Calculated properties

Within DD-r2SCANH, monopotassium phosphate (KH<sub>2</sub>PO<sub>4</sub>) (Fdd2) is found to have an excess of the least direct gap over the band gap by DD-r2SCANH of 0.03 eV.